DD-PBE0 on HSE06 geometries predicts that Al_Hf-W_Hf in monoclinic HfO₂ (charge -2, spin 3/2, about C1 symmetry, nucleus: W with 6 O at 2.02 to 2.23 Å, part of the defect and with the most spin) (remark: transition-metal guests' couplings missed their lab check; much of the isotropic part may be the PAW potential's error; the PAW potential made test molecules' isotropic parts too large; the orbital term is left out, and may be large; the isotropic part lacks core polarization) has a ¹⁸³W Fermi contact coupling a_iso of -181 MHz.